SrPtIn (P21/m) by r2SCAN => plasma frequency 2.96 eV, rms Fermi velocity ⟨v_F²⟩^(1/2) 3.86 ×10⁵ m/s, ρ·λ 23.6 ×10⁻¹⁶ Ω m², ħω_p,min 2.42 eV, ħω_p (max) 3.76 eV, product of resistivity and electron mean free path along the most favourable axis 14.6 ×10⁻¹⁶ Ω m²